Calculated properties

Q: What does HSE06 on r2SCAN geometries give for a Ga atom (bonded to 5 O; 2.41 Å from the defect) at interstitial H (charge -1; as a hydroxyl; nearest metals Zn at 2.4 Å, Ga at 2.4 Å, Ga at 2.8 Å, Ga at 3.4 Å and Ga at 3.6 Å) in amorphous phase of InGaZnO₄ (270 K/ps quench) (remark: such values missed their lab check; a learned potential made the glass; metals trap two of the electrons, and in HSE06 such forms are almost never as stable as charge +1; includes a lasting rearrangement of the glass)?
A: The C_Q (e²qQ/h) of ⁷¹Ga is 20.3 MHz.

Task: estimate the r²SCAN result for a Ga atom (bonded to 4 O; 3.74 Å from the defect) at an O vacancy (charge 0; the missing O was bonded to 2 In and 2 Zn; nearest metals Zn at 1.6 Å, Zn at 1.9 Å, In at 2.1 Å, In at 2.5 Å and Ga at 3.4 Å) in amorphous In-Ga-Zn oxide (In:Ga:Zn = 2:1:1) (remark: such values missed their lab check; a learned potential made the glass).
Answer: C_Q (e²qQ/h) of ⁷¹Ga 18.4 MHz and EFG asymmetry parameter η 0.15